crystal  case  functional  remark  result
equilibrium in water between reactants [SiO(OH)$_{3}$]⁻ + C$_{2}$H$_{5}$NO$_{2}$ and products [Si(C$_{2}$H$_{3}$NO$_{2}$)(OH)$_{3}$]⁻ + H$_{2}$O  ligand, in any protonation state: acetohydroxamate  DLPNO-CCSD(T)/CBS//B3LYP-D4 plus ωB97M-V/SMD solvation with no outer waters  not checked against measurements, and ωB97M-V/SMD's mean absolute error on binding constants is 8.1 log units  log K$_{eq}$ at 25 °C 6.4
ligand substitution in aqueous medium ([Ti(OH)$_{4}$(H$_{2}$O)$_{2}$] + C$_{2}$H$_{5}$NO$_{2}$ ⇄ [Ti(C$_{2}$H$_{4}$NO$_{2}$)(OH)$_{3}$(H$_{2}$O)] + 2 H$_{2}$O)  ligand, in any protonation state: acetohydroxamate  LC-ωPBE-D3(BJ)/SMD//B3LYP-D4 with no outer waters  not checked against measurements, and ωB97M-V/SMD's mean absolute error on binding constants is 8.1 log units  log K$_{eq}$ at 25 °C 11.8
Cl⁻ substitution at [HfCl$_{2}$(OH)$_{4}$]²⁻ in water (consuming H⁺ and giving [HfCl$_{3}$(OH)$_{3}$]²⁻ + H$_{2}$O)  -  DLPNO-CCSD(T)/CBS//B3LYP-D4 plus ωB97M-V/SMD solvation with no outer waters and a literature proton hydration energy  not checked against measurements, and ωB97M-V/SMD's mean absolute error on binding constants is 8.1 log units  log K$_{eq}$ at 25 °C 12.5
ligand substitution in aqueous medium ([Ti(OH)$_{4}$(H$_{2}$O)$_{2}$] + C$_{6}$H$_{9}$N$_{3}$O$_{2}$ ⇄ [Ti(C$_{6}$H$_{8}$N$_{3}$O$_{2}$)(OH)$_{3}$] + 3 H$_{2}$O)  ligand, in any protonation state: L-histidinate  ωB97M-V/SMD//B3LYP-D4 with 12 explicit outer waters  not checked against measurements, and ωB97M-V/SMD's mean absolute error on binding constants is 1.8 log units  log K$_{eq}$ at 25 °C 8.0; standard Gibbs free energy of reaction at 25 °C -45.9 kJ mol⁻¹
the aqueous equilibrium [Sn(OH)4(H2O)2] + HF ⇌ [SnF(OH)3(H2O)2] + H2O  -  ωB97M-V/SMD//B3LYP-D4 with 12 explicit outer waters plus a DLPNO-CCSD(T) correction found without them  not checked against measurements, and ωB97M-V/SMD's mean absolute error on binding constants is 1.8 log units  log K$_{eq}$ at 25 °C 3.5
aqueous equilibrium [Zr(OH)2(H2O)6]²⁺ + Cl⁻ + H⁺ ⇌ [ZrCl(OH)(H2O)6]²⁺ + H2O  -  r2SCAN-D4/SMD//B3LYP-D4 with 12 explicit outer waters  not checked against measurements, and ωB97M-V/SMD's mean absolute error on binding constants is 1.8 log units  log K$_{eq}$ at 25 °C -2.5
the aqueous equilibrium [SbF(OH)3]⁻ + HF ⇌ [SbF2(OH)2]⁻ + H2O  -  ωB97M-V/SMD//B3LYP-D4 with no outer waters  not checked against measurements, and ωB97M-V/SMD's mean absolute error on binding constants is 8.1 log units  log K$_{eq}$ at 25 °C 10.0; standard Gibbs free energy of reaction at 25 °C -56.9 kJ mol⁻¹
the aqueous equilibrium [MoO3(OH)]⁻ + C2H2O4 ⇌ [MoO2(C2O4)(OH)(H2O)]⁻  ligand, in any protonation state: oxalate  LC-ωPBE-D3(BJ)/SMD//B3LYP-D4 with no outer waters  not checked against measurements, and ωB97M-V/SMD's mean absolute error on binding constants is 8.1 log units  log K$_{eq}$ at 25 °C 7.3
[Hf(OH)$_{6}$]²⁻ + H$_{4}$SiO$_{4}$ ⇌ [Hf(H$_{3}$SiO$_{4}$)(OH)$_{5}$]²⁻ + H$_{2}$O in water  ligand, in any protonation state: silicate  ωB97M-V/C-PCM//B3LYP-D4 with no outer waters  not checked against measurements, and ωB97M-V/SMD's mean absolute error on binding constants is 8.1 log units  log K$_{eq}$ at 25 °C 11.4
reaction [TiO(H$_{2}$O)$_{5}$]²⁺ + C$_{2}$H$_{4}$O$_{2}$ ⇌ [TiO(C$_{2}$H$_{4}$O$_{2}$)(H$_{2}$O)$_{4}$]²⁺ + H$_{2}$O in aqueous solution  ligand, in any protonation state: acetate  ωB97M-V/SMD//B3LYP-D4 with 12 explicit outer waters  not checked against measurements, and ωB97M-V/SMD's mean absolute error on binding constants is 1.8 log units  log K$_{eq}$ at 25 °C -0.6; standard Gibbs free energy of reaction at 25 °C 3.7 kJ mol⁻¹
the aqueous equilibrium [SiF5(OH)]²⁻ + HF ⇌ [SiF6]²⁻ + H2O  -  PBE0-D3(BJ)/SMD//B3LYP-D4 with 12 explicit outer waters  not checked against measurements, and ωB97M-V/SMD's mean absolute error on binding constants is 1.8 log units  log K$_{eq}$ at 25 °C 5.2
the aqueous equilibrium [Ti(OH)4(H2O)2] + H2PO2⁻ + H⁺ ⇌ [Ti(H2PO2)(OH)3(H2O)2] + H2O  ligand, in any protonation state: hypophosphite  r2SCAN-D4/SMD//B3LYP-D4 with no outer waters and a literature proton hydration energy  not checked against measurements, and ωB97M-V/SMD's mean absolute error on binding constants is 8.1 log units  log K$_{eq}$ at 25 °C 11.4
[SiO$_{2}$(OH)$_{2}$]²⁻ + C$_{2}$H$_{4}$O$_{2}$ ⇌ [SiO$_{2}$(C$_{2}$H$_{3}$O$_{2}$)(OH)]²⁻ + H$_{2}$O in water  ligand, in any protonation state: acetate  PBE0-D3(BJ)/SMD//B3LYP-D4 with 12 explicit outer waters  not checked against measurements, and ωB97M-V/SMD's mean absolute error on binding constants is 1.8 log units  log K$_{eq}$ at 25 °C -1.0
[Ge(HO$_{2}$)$_{2}$(OH)$_{4}$]²⁻ + H$_{2}$O$_{2}$ ⇌ [Ge(HO$_{2}$)$_{3}$(OH)$_{3}$]²⁻ + H$_{2}$O in water  ligand, in any protonation state: peroxide  LC-ωPBE-D3(BJ)/SMD//B3LYP-D4 with no outer waters  not checked against measurements, and ωB97M-V/SMD's mean absolute error on binding constants is 8.1 log units  log K$_{eq}$ at 25 °C 0.8
reaction [TiO(H$_{2}$O)$_{5}$]²⁺ + HF ⇌ [TiF(OH)(H$_{2}$O)$_{4}$]²⁺ + H$_{2}$O in aqueous solution  -  ωB97M-V/SMD//B3LYP-D4 with 12 explicit outer waters plus a DLPNO-CCSD(T) correction found without them  not checked against measurements, and ωB97M-V/SMD's mean absolute error on binding constants is 1.8 log units; a structure keeps a stray imaginary mode  log K$_{eq}$ at 25 °C -2.9
[WO$_{2}$F$_{3}$(OH)]²⁻ + HF ⇌ [WO$_{2}$F$_{4}$]²⁻ + H$_{2}$O in water  -  LC-ωPBE-D3(BJ)/SMD//B3LYP-D4 with no outer waters  not checked against measurements, and ωB97M-V/SMD's mean absolute error on binding constants is 8.1 log units  log K$_{eq}$ at 25 °C 8.4
the aqueous equilibrium [MoO2(C2O4)(H2O)2] + C2H2O4 ⇌ [MoO2(C2HO4)2(H2O)2]  ligand, in any protonation state: oxalate  ωB97M-V/SMD//B3LYP-D4 with no outer waters  not checked against measurements, and ωB97M-V/SMD's mean absolute error on binding constants is 8.1 log units  log K$_{eq}$ at 25 °C -4.3; standard Gibbs free energy of reaction at 25 °C 24.5 kJ mol⁻¹
the aqueous equilibrium [Ge(OH)4] + HF ⇌ [GeF(OH)3(H2O)]  -  PBE0-D3(BJ)/SMD//B3LYP-D4 with no outer waters  not checked against measurements, and ωB97M-V/SMD's mean absolute error on binding constants is 8.1 log units  log K$_{eq}$ at 25 °C 1.9
aqueous equilibrium [SiO(OH)3]⁻ + C2H5NO2 ⇌ [Si(C2H4NO2)(OH)4]⁻  ligand, in any protonation state: glycinate  r2SCAN-D4/SMD//B3LYP-D4 with no outer waters  not checked against measurements, and ωB97M-V/SMD's mean absolute error on binding constants is 8.1 log units  log K$_{eq}$ at 25 °C -0.9
the aqueous equilibrium [Hf(OH)4(H2O)2] + C4H6O6 ⇌ [Hf(C4H3O6)(OH)(H2O)3] + 2 H2O  ligand, in any protonation state: L-tartrate  ωB97M-V/C-PCM//B3LYP-D4 with no outer waters  not checked against measurements, and ωB97M-V/SMD's mean absolute error on binding constants is 8.1 log units  log K$_{eq}$ at 25 °C 8.2
the aqueous equilibrium [Ge(OH)4] + C2H2O4 ⇌ [Ge(C2O4)(OH)2(H2O)2]  ligand, in any protonation state: oxalate  ωB97M-V/C-PCM//B3LYP-D4 with no outer waters  not checked against measurements, and ωB97M-V/SMD's mean absolute error on binding constants is 8.1 log units  log K$_{eq}$ at 25 °C -3.7
the aqueous equilibrium [SiO(OH)3]⁻ + C6H6O3 ⇌ [Si(C6H5O3)(OH)4]⁻  ligand, in any protonation state: maltolate  ωB97M-V/SMD//B3LYP-D4 with 12 explicit outer waters plus a DLPNO-CCSD(T) correction found without them  not checked against measurements, and ωB97M-V/SMD's mean absolute error on binding constants is 1.8 log units  log K$_{eq}$ at 25 °C -2.7
ligand substitution in aqueous medium ([Ti(OH)$_{4}$(H$_{2}$O)$_{2}$] + C$_{4}$H$_{6}$O$_{4}$ ⇄ [Ti(C$_{4}$H$_{5}$O$_{4}$)(OH)$_{3}$(H$_{2}$O)] + 2 H$_{2}$O)  ligand, in any protonation state: succinate  r2SCAN-D4/SMD//B3LYP-D4 with 12 explicit outer waters  not checked against measurements, and ωB97M-V/SMD's mean absolute error on binding constants is 1.8 log units  log K$_{eq}$ at 25 °C 5.4
[SiO$_{2}$(OH)$_{2}$]²⁻ + C$_{4}$H$_{6}$O$_{5}$ ⇌ [Si(C$_{4}$H$_{3}$O$_{5}$)(OH)$_{3}$]²⁻ + H$_{2}$O in water  ligand, in any protonation state: L-malate  r2SCAN-D4/SMD//B3LYP-D4 with no outer waters  not checked against measurements, and ωB97M-V/SMD's mean absolute error on binding constants is 8.1 log units  log K$_{eq}$ at 25 °C 25.5